Calculations on InGaO3 (R32) with DFT-PBE yield a me* of 0.16 mₑ.
Calculations on GaFe3O6 (R3) with DFT-PBEsol (remark: doubtful) yield a me* of 3.06 mₑ.